Computed values

| Crystal | Space group | System | Theory | Remark | Result |
|---|---|---|---|---|---|
| zirconium oxide (ZrO2) | P42/nmc | (100) face, t_film = 7.2 Å | DFT (PBE) | - | valence band maximum below the vacuum level 5.99 eV |
| V2N3 | P-3m1 | Mn substituting for V, 1 in 14 | MACE-MPA-0 (machine-learned potential) | - | ΔE_sub 1.75 eV |
| In2BAs3 | P3m1 | (11-20) surface, 8.1 Å film | DFT (PBE) | - | E_surf 0.11 J m-2 |
| barium strontium platinum arsenide (BaSrPt2As2) | P-3m1 | neutral Pt vacancy defect (Vac_Pt), 24-atom simulation cell, with respect to the elemental phases | MACE-MPA-0 (machine-learned potential) | - | E_form 1.11 eV |
| WSeTe | P63mc | sheet, 2 layers | PBE+rVV10L | doubtful | valence band maximum below the vacuum level 5.34 eV |
| hafnium titanium silicide (HfTiSi4) | F222 | neutral Hf vacancy defect (Vac_Hf), supercell of 36 atoms | DFT (r2SCAN) | - | electronic density of states near the Fermi level (within about 0.4 eV) 0.371 states/eV per atom |
| sinoite (Si2N2O) | - | Sb atom occupying a Si lattice site (Sb_Si), site fraction 1/12 | PBE+D3(BJ) | - | net μ_spin per cell 1 μB; maximum site-projected spin moment 0.183 μB |
| indium telluride (InTe) | R3m | ultrathin sheet, 1 layer thick | PET-OMAD-S+D3(BJ) (machine-learned potential) | - | cleavage energy 0.51 J m-2 |